DFT results

We ran DFT (PBEsol) on Mg3Hf2TiN6 [C2/m] and found that its E_f is -1.5 eV per atom.
We ran PBEsol+D3(BJ) on SrAgTeF [P4/nmm] (remark: doubtful: it includes the strain energy of another functional's geometry) and found that its E_f is -1.9 eV per atom.
When LaSc2Rh9 [C2/m] is calculated with WC (remark: doubtful: it includes the strain energy of another functional's geometry), the E_f is -0.5 eV per atom.
When ZrTa2 [P63/mmc] is calculated with PET-MAD-S 1.6 (machine-learned potential), the E_f is -0.1 eV per atom.
We ran SevenNet-l3i5 (machine-learned potential) on Mn8Si [I4/mmm] and found that its E_f is -0.1 eV per atom.
When Ta5Nb3Mn4In4 [I4mm] is calculated with MACE-MPA-0 (machine-learned potential), the E_f is 0.0 eV per atom.
We ran optPBE-vdW on Y3NiLiCuAl3 [P-62c] (remark: doubtful: it includes the strain energy of another functional's geometry) and found that its E_f is -0.4 eV per atom.
We ran r2SCAN-L on Pd4Si [Fdd2] (remark: doubtful: it includes the strain energy of another functional's geometry) and found that its E_f is -0.3 eV per atom.
When Cu4Si2SeS5 [Cm] is calculated with N12 (remark: doubtful: it includes the strain energy of another functional's geometry), the E_f is -0.4 eV per atom.
When Ti3Ni4Ge2SnSi [Imm2] is calculated with TM (remark: doubtful: it includes the strain energy of another functional's geometry), the E_f is -0.6 eV per atom.
When Ca3AuIn3Ge2 [P-62m] is calculated with r2SCAN+SOC (remark: doubtful: it includes the strain energy of another functional's geometry), the E_f is -0.7 eV per atom.
When Au8Ag3In2 [Cmmm] is calculated with SevenNet-0 (machine-learned potential), the E_f is -0.1 eV per atom.